Computed values

* lithium azide (LiN3) (C2/m), (010) surface, 8.2 Å slab: PBEsol+D3(BJ) conduction band minimum below the vacuum level 1.8 eV
* ordered Sc0.6Ga0.4N(010) slab (Immm), 8.9 Å slab: HSE06 conduction band minimum below the vacuum level 2.6 eV
* KTaO3 (KTO) (C2/c), (110) surface, 7.8 Å slab: HISS conduction band minimum below the vacuum level 1.1 eV
* vacancy-ordered double perovskite rubidium hexaiodopalladate(111) slab, 6.4 Å slab: BLYP conduction band minimum below the vacuum level 5.0 eV